1. GeSiO4 (P-421m): PBEsol electron band mass 0.34 m0